Computed values

r²SCAN predicts that the Ta-S pair (Ta on Cu's site and S on Cu's site) in Cu (space group Fm-3m) (supercell size: 108 sites) has a distance between the tantalum and sulfur atoms in the most energetically favorable arrangement found of 2.46 Å.